- MgAuZn2 (I-4m2): DFT-r2SCAN calculated band-gap energy 0.00 eV